Task: estimate the PBEsol result for the band of the C-H stretch of CH bonded to two C and W (the 2nd highest in wavenumber of 3 such; one mode per cell) at the reacting site after the step aniline → NHPh* + H* (aniline dissociates at a bond to H) on W(110) with no preadsorbed species (1.1 nm² cell) (remark: not checked against measurements; the product may have lower forms).
Answer: absolute IR intensity A per cell (E-field perpendicular to the surface) 1.0 km/mol

Task: estimate the rev-vdW-DF2 result for the band of the antisymmetric C-H stretch of CH2 bonded to C and Si (mixed with the C-H stretch of CH2 bonded to two C; one mode per cell) at the reacting site before the step O-H* + O-Si(nPr)Cl2* → (O)2Si(nPr)Cl* + HCl (earlier: Si(nPr)Cl3 binds at O-H and loses Cl as HCl) on amorphous SiO₂ with a surface OH density of 4.1 nm⁻² (1.5 nm² cell) (remark: not checked against measurements; one small patch, and a learned potential made the glass).
Answer: absolute IR intensity A per cell (E-field perpendicular to the surface) 0.0 km/mol

Q: What does PBEsol give for the band of the antisymmetric C-H stretch of CH2 bonded to C and Si (mixed with the antisymmetric C-H stretch of CH3 bonded to C; one mode per cell) at the reacting site after the step O-H* + Si(nPr)Cl3 → O-Si(nPr)Cl2* + HCl on hydroxyl-covered (0001) face of alpha-Al₂O₃ with 15.3 bridged OH groups/nm² (1.4 nm² cell) (remark: not checked against measurements; the product may have lower forms; rough, from few k-points)?
A: The per-cell infrared absorption intensity summed over x and y in the surface plane is 26 km/mol.

Q: What does PBEsol give for the band of the skeletal bend at Al bonded to four O (the lower in wavenumber of 2 such; 4 modes per cell) at the reacting site after the step O-AlMe(OiPr)* + H2O → O-Al(OH)(OiPr)* + CH4 (earlier: AlMe2(OiPr) monomer binds at O-H and loses Me as CH4) on amorphous InGaZnO4 with 6.9 OH per nm² (1.2 nm² cell) (remark: not checked against measurements; one small patch, and a learned potential made the glass; the product may have lower forms; rough, from few k-points)?
A: The per-cell infrared absorption intensity summed over x and y in the surface plane is 210 km/mol.